[optB86b-vdW] AgTiO2F in I4/mcm: calculated density = 5.95 g cm⁻³, decomposition energy (negative if stable) = 110 meV/atom